B≡Si3 in place of •Si≡Si3 near the (001) Si/Al₂O₃ interface, 0.9 Å into the Si from interface 1, the upper (001) face of Si against Al2O3 / r²SCAN (remark: one site in one model; the same calculation in HSE06 missed its lab check) / Fermi energy relative to the Si VBM at which charge states 0 and -1 are equally stable 0.53 eV
interstitial O near the interface of SiO2 on Si(110), 5.7 Å into the amorphous SiO2 from interface 2, bonded to 1 H + 1 O at charge 0, bonded to 1 H + 1 Si at charge -2 / TASK (remark: one site in one model; a metastable level in HSE06; the defect moves or rebonds away from this site; the same calculation in HSE06 missed its lab check) / Fermi energy relative to the Si VBM at which charge states 0 and -1 are equally stable 0.64 eV
Si vacancy defect near the (111) Si/Si₃N₄ interface, 4.6 Å into the Si from interface 1, at a site bonded to 4 Si / TASK (remark: one site in one model; one charge is only metastable; a nearby site is lower; a lower state of another sort isn't counted; not converged with the cell's size; the same calculation in HSE06 missed its lab check) / Fermi energy relative to the Si VBM at which charge states -1 and -2 are equally stable 1.14 eV
O vacancy near the interface of Hf₀.₅Zr₀.₅O₂ on SiO₂ on Si(001), 0.9 Å into the amorphous Hf0.5Zr0.5O2 from interface 3, the second interface of SiO2 with Hf0.5Zr0.5O2, at a site bonded to 1 Si + 2 Zr / TASK (remark: one site in one model; one charge is only metastable; the same calculation in HSE06 missed its lab check) / Fermi energy relative to the Si VBM at which charge states +1 and 0 are equally stable -0.51 eV
a regular Si-Si bond with added 2 H near the interface of Si4O5N2 on Si(001), 0.1 Å into the amorphous Si4O5N2 from interface 2 / r²SCAN (remark: one site in one model; one charge is only metastable; the passivant doesn't stay bonded at the defect; the defect moves or rebonds away from this site; the same calculation in HSE06 missed its lab check) / Fermi energy relative to the Si VBM at which charge states +2 and 0 are equally stable -0.46 eV
an O vacancy with added H near the interface of HfO2/SiO2 on Si(001), 0.1 Å into the amorphous SiO2 from interface 1, the upper (001) face of Si against SiO2 / r²SCAN (remark: one site in one model; the same calculation in HSE06 missed its lab check) / Fermi energy relative to the Si VBM at which charge states +1 and -1 are equally stable 0.58 eV